Simulation summary

Within r²SCAN, Ir3Si2 (P-3m1) is found to have a formation energy from the elements of -0.68 eV/atom. Within r²SCAN, Hf2N2S (P-3m1) is found to have a G-modulus of 88 GPa and a modulus of elasticity of 227 GPa. Fe3NiSi (P213) was studied in r²SCAN, where its formation energy from the elements equals -0.25 eV/atom. Within r²SCAN, a VHfO4(010) slab (C2/m) is found to have a surface energy per unit area of 1.02 J m-2. Within r²SCAN, Al3FeNb2 (P63/mmc) is found to have a maximum magnetic moment on an individual atom of 2.32 Bohr magnetons, a saturation magnetic polarisation Js of 0.00 T, a magnitude of the spin polarisation of the Fermi-level density of states of 0.00 % and an energy change from FM to the most stable non-FM ordering of -79 meV per magnetic atom. Ba2(BO3)Br (P-3m1) was studied in r²SCAN, where its formation energy from the elements equals -2.96 eV/atom. Within r²SCAN, Co4LaB (P6/mmm) is found to have a G-modulus of 61 GPa and a modulus of elasticity of 160 GPa. Within r²SCAN, CrCeN2 (P21/c) is found to have a formation energy from the elements of -1.27 eV/atom. Within r²SCAN, Mg2BaSi2O7 (C2/c) is found to have a volumetric mass density of 3.72 g/cm³, an energy above the convex hull of competing phases of 3 meV/atom and an energy of cohesion of 6.04 eV/atom. Within r²SCAN, Ca5Te4S (Immm) is found to have a formation energy from the elements of -1.99 eV/atom. MnCeH4 (Cmcm) was studied in r²SCAN, where its formation energy from the elements equals -0.39 eV/atom. Within r²SCAN, AlTh2C2 (I4/mmm) is found to have a B0 of 124 GPa.